First-principles data

| formula | symmetry | method | remark | lowest zone-centre optic mode frequency (negative when imaginary) [cm⁻¹] |
|---|---|---|---|---|
| Nb3C2 | R-3c, #167 | DFT-PBEsol | - | 159.2 |
| InAlBP3 | Imm2, #44 | DFT-PBEsol | - | 77.56 |
| HfSeH2 | R-3m, #166 | rVV10 | - | 41.02 |
| Ti4MoBi | C2/m, #12 | DFT-PBEsol | - | 105.1 |
| Cu2ZnAl2 | Pmmn, #59 | SevenNet-l3i5 (machine-learned potential) | - | 71.43 |
| Si3Ge2Sn | Cm | DFT-PBEsol | - | 63.27 |
| RuCo2Ni2Al5 | Amm2 | DFT-PBEsol | - | 88.72 |
| Zr3Zn4In2 | C2/m, #12 | DFT-PBEsol | - | 60.49 |
| HfTiSe4 | Imma, #74 | DFT-PBEsol | - | -55.63 |
| CsMoTeO6 | P312, #149 | DFT-PBEsol | - | 50.18 |
| Hg2ZnS3 | Cmc21 | Stillinger-Weber (force field) | - | 58.22 |
| WPtAu | P4/nmm, #129 | EAM (force field) | doubtful: it relaxed to a cell whose proportions differ from the given one's by over 8% | 44.27 |
| Hg3S2Te | Cc | PET-OMAD-S (machine-learned potential) | - | 18.29 |
| MnPd4Al5 | P4/mmm, #123 | SevenNet-0 (machine-learned potential) | - | 53.75 |
| AgIn4 | I4/mmm, #139 | MACE-MPA-0 (machine-learned potential) | - | 12.12 |
| Sc3Ru2NiSn3 | P-62m, #189 | PET-OMat-S (machine-learned potential) | - | 90.54 |